Calculations on VMoSi3Ge (Cm) (+4.5% biaxial strain in the (100) plane) with PET-MAD-S 1.6 (machine-learned potential) yield an E_strained − E_unstrained of 60.25 meV atom⁻¹ and a mean biaxial stress (tension positive) of 15.17 GPa.

Calculations on monoclinic Rb2BiSbO4 (#5) (under uniaxial strain of -1.5% in the [100] direction) with vdW-DF-cx (remark: doubtful: it relaxed to a cell whose proportions differ from the given one's by over 8%) yield an E_strained − E_unstrained of 0.583 meV atom⁻¹ and a stress along the uniaxial loading direction (positive for tension) of -0.645 GPa.

Calculations on orthorhombic indium orthotantalate (InTaO4) (#65) ((001) plane strained biaxially by +4.5%, remaining dimensions unchanged) with PET-OMAD-S+D3(BJ) (machine-learned potential) yield an E_strained − E_unstrained of 54.93 meV atom⁻¹ and a mean biaxial stress (tension positive) of 14.35 GPa.

Calculations on Li7TaO6 (R3) (+1.2% uniaxial strain along [0001]) with WC yield an E_strained − E_unstrained of 0.539 meV atom⁻¹ and a stress along the uniaxial loading direction (positive for tension) of 1.563 GPa.

With PET-OMAD-S (machine-learned potential), we obtain for AlTe (Fm-3m) (-1.5% uniaxial strain along [001]) an E_strained − E_unstrained of 1.586 meV atom⁻¹ and a stress along the uniaxial loading direction (positive for tension) of -1.507 GPa.

With r2SCAN, we obtain for rhombohedral Al4C3 (R-3m) (+0.75% biaxial strain in the (11-20) plane) an E_strained − E_unstrained of 1.495 meV atom⁻¹ and a mean biaxial stress (tension positive) of 2.812 GPa.

Calculations on geikielite (magnesium metatitanate) (#148) (-3.6% [1-100] uniaxial strain, lateral dimensions fixed) with PBEsol yield an E_strained − E_unstrained of 14.29 meV atom⁻¹ and a stress along the uniaxial loading direction (positive for tension) of -12.77 GPa.

With SG4, we obtain for tetragonal tantalum monophosphide (TaP) (#109) (under uniaxial strain of -2.4% in the [110] direction) an E_strained − E_unstrained of 12.48 meV atom⁻¹ and a stress along the uniaxial loading direction (positive for tension) of -10.78 GPa.

Calculations on rhombohedral ordered Cd0.5Zn0.5Se (#160) ((0001) plane strained biaxially by +2%, remaining dimensions unchanged) with SevenNet-l3i5 (machine-learned potential) yield an E_strained − E_unstrained of 7.144 meV atom⁻¹ and a mean biaxial stress (tension positive) of 2.064 GPa.

Calculations on tetragonal Y3Ru2Ni (#123) (biaxially strained by +2% in the (110) plane) with SevenNet-0 (machine-learned potential) yield an E_strained − E_unstrained of 4.597 meV atom⁻¹ and a mean biaxial stress (tension positive) of 1.828 GPa.

With r2SCAN+SOC, we obtain for wurtzite-derived Zn3MoN4 ((001) plane strained biaxially by -3%, remaining dimensions unchanged) an E_strained − E_unstrained of 27.03 meV atom⁻¹ and a mean biaxial stress (tension positive) of -12.68 GPa.

With Stillinger-Weber (force field), we obtain for zinc-blende CdS (F-43m) (+0.75% uniaxial strain along [111]) an E_strained − E_unstrained of 0.485 meV atom⁻¹ and a stress along the uniaxial loading direction (positive for tension) of 0.833 GPa.

With LDA, we obtain for hexagonal molybdenum dinitride (MoN2) (#187) (biaxially strained by +1.5% in the (0001) plane) an E_strained − E_unstrained of 8.336 meV atom⁻¹ and a mean biaxial stress (tension positive) of 9.809 GPa.

Calculations on stannite Cu2HgSnTe4 (biaxially strained by +1.5% in the (001) plane) with PET-MAD-S 1.6 (machine-learned potential) yield an E_strained − E_unstrained of 2.045 meV atom⁻¹ and a mean biaxial stress (tension positive) of 0.731 GPa.

With PBEsol, we obtain for Ba2AlNbO6 (Fm-3m) (+1.2% uniaxial strain along [111]) an E_strained − E_unstrained of 1.699 meV atom⁻¹ and a stress along the uniaxial loading direction (positive for tension) of 3.613 GPa.

Calculations on zinc-blende aluminium phosphide (#216) (under uniaxial strain of +1% in the [110] direction) with GFN1-xTB (tight binding) yield an E_strained − E_unstrained of 0.623 meV atom⁻¹ and a stress along the uniaxial loading direction (positive for tension) of 0.909 GPa.

With MACE-MPA-0 (machine-learned potential), we obtain for trigonal GaAl2N3 (#156) (under uniaxial strain of -1% in the [0001] direction) an E_strained − E_unstrained of 1.293 meV atom⁻¹ and a stress along the uniaxial loading direction (positive for tension) of -3.783 GPa.

Calculations on monoclinic InGa3As3N (#6) (under uniaxial strain of +1.2% in the [001] direction) with PBEsol yield an E_strained − E_unstrained of 1.060 meV atom⁻¹ and a stress along the uniaxial loading direction (positive for tension) of 1.381 GPa.

Calculations on cubic HfNiBi (#216) (biaxially strained by +3% in the (110) plane) with SevenNet-0 (machine-learned potential) yield an E_strained − E_unstrained of 10.32 meV atom⁻¹ and a mean biaxial stress (tension positive) of 2.701 GPa.

Calculations on rhombohedral ordered Sc0.6Al0.4N (#166) (biaxially strained by +3% in the (0001) plane) with CHGNet 0.3.0+D3(BJ) (machine-learned potential) yield an E_strained − E_unstrained of 17.90 meV atom⁻¹ and a mean biaxial stress (tension positive) of 9.213 GPa.

With r2SCAN, we obtain for triclinic Bi5SbWO12 (#1) (biaxially strained by +1.5% in the (010) plane) an E_strained − E_unstrained of 2.256 meV atom⁻¹ and a mean biaxial stress (tension positive) of 1.515 GPa.

With LDA, we obtain for cubic Li4HF3 (#221) (sheared by +0.75% between the [110] and [001] axes) an E_strained − E_unstrained of 0.092 meV atom⁻¹ and a tangential stress of 0.507 GPa.

Calculations on monoclinic CaN2Cl2 (#12) (biaxially strained by +2.4% in the (001) plane) with r2SCAN+D3(BJ) yield an E_strained − E_unstrained of 3.172 meV atom⁻¹ and a mean biaxial stress (tension positive) of 0.803 GPa.

With r2SCAN, we obtain for Heusler TiFe2Sn (#225) (sheared by +5.4% between the [001] and [110] axes) an E_strained − E_unstrained of 15.94 meV atom⁻¹ and a tangential stress of 7.040 GPa.